First-principles data

We ran r2SCAN+rVV10 on Cu<sub>2</sub>Se<sub>4</sub>ThTl<sub>2</sub> (space group C2/m, #12) and found that its field gradient Vzz (Th) is 9.09 ×10²¹ V/m², its field gradient's asymmetry (Th) is 0.08, its quadrupole coupling size (Th) is 683 MHz and its highest NQR line (Th) is 205 MHz. We ran DFT (r2SCAN) on Nb<sub>3</sub>Ru (space group Cmcm, #63) and found that its interband ε2 (3 eV) is 20 and its interband ε2 (5 eV) is 16. We ran DFT (r2SCAN) on Mg<sub>4</sub>Pd<sub>5</sub>Zn (space group P4/mmm, #123) and found that its permittivity at 633 nm (ε1) is -9.1 and its permittivity at 633 nm (ε2) is 10. We ran r2SCAN+rVV10 on C13H12N4O4 (space group P21) and found that its hole mass (at 8° from a) is 3.3 m_e, its hole mass (along b) is 3.4 m_e and its hole mass (at 8° from the normal to the ab plane) is 32 m_e.